Simulation summary

## Sr4CuPd3 (Pm)
PET-MAD-S 1.6 (machine-learned potential) results
formation energy: -0.5 eV/atom

## Sc4Ru3Si (P4/mmm), neutral O interstitial (O_i), relative to the pure elements, supercell of 32 atoms
LDA results
remark: doubtful: it includes the strain energy of another functional's geometry
formation energy: -4.4 eV

## ScAl5N6 (P31m), neutral Al vacancy (VAl) (site 1 of 2), relative to the pure elements, supercell of 36 atoms
MACE-MPA-0+D3(BJ) (machine-learned potential) results
formation energy: 7.6 eV

## NbMoSi2C4 (P3m1), Sb replacing Si (SbSi) (site 1 of 2), sublattice concentration 1/8
PET-OMat-S (machine-learned potential) results
substitution energy: 2.6 eV

## Sr3LaTaAl3O12 (Amm2)
HSE06 results
density of states within about 0.4 eV of the Fermi level: 0.306 states/eV per atom

## SrZn2 (P63/mmc)
SevenNet-0 (machine-learned potential) results
formation energy: -0.2 eV/atom

## LaScGa2 (Fm-3m), (110) surface, 7.5 Å film
HISS results
calculated band gap: 0.0 eV

## ordered Ba3Al1.5In0.5O6 (Amm2)
r2SCAN results
hole mass (harmonic mean over directions): 1.370 m_e